## MgTlCl3 [Pm-3m]
HSE06 results
a-axis length: 4.995 angstrom
D_calc: 4.463 g/cc
mean nearest-neighbour (NN) spacing: 2.705 angstrom

## trigonal Sn2As2Te5 [#164], +2% biaxial strain in the (0001) plane
r²SCAN+rVV10 results
a-axis length: 4.312 angstrom
length of lattice vector c: 16.86 angstrom
D_calc: 6.272 g/cc
mean nearest-neighbour (NN) spacing: 2.998 angstrom
shortest Te–neighbor distance in the first coordination shell: 2.871 angstrom
d_max from Te to its first coordination shell: 3.147 angstrom

## monoclinic AgGaSe2O8 [#12]
r2SCAN results
a-axis length: 8.142 angstrom
unit-cell parameter b: 5.402 angstrom
length of lattice vector c: 7.268 angstrom
D_calc: 4.821 g/cc
mean nearest-neighbour (NN) spacing: 1.732 angstrom
cell angle beta (conventional cell): 92.49 degrees

## monoclinic HfZrPtS6 [#8]
r²SCAN+rVV10 results
a-axis length: 13.44 angstrom
unit-cell parameter b: 3.612 angstrom
length of lattice vector c: 8.252 angstrom
D_calc: 5.674 g/cc
mean nearest-neighbour (NN) spacing: 2.465 angstrom
cell angle beta (conventional cell): 106.2 degrees